Calculations on an amorphous mixed oxide of indium, gallium and zinc in the atomic proportions 2:1:3 (no defects) with HSE06 on r2SCAN geometries (remark: such values missed their lab check; a learned potential made the glass) yield a highest average absolute ⁶⁷Zn quadrupole coupling constant C_Q of 7 quenched models of 23.7 MHz, a 1σ spread of the average magnitude of the ⁶⁷Zn nuclear quadrupole coupling constant (C_Q) over 7 quenched structures of 1.6 MHz, an average magnitude of the ⁷¹Ga quadrupole coupling constant C_Q, mean of 7 quenched samples of 15.6 MHz, a gallium-71 mean absolute C_Q (min of 7 quenched samples) of 14.1 MHz, a mean size of the quadrupole coupling C_Q of ⁷¹Ga, highest of 7 quenched samples of 17.4 MHz and a 1σ scatter of the mean quadrupole coupling constant magnitude C_Q of ⁷¹Ga over 7 quenched samples of 1.2 MHz.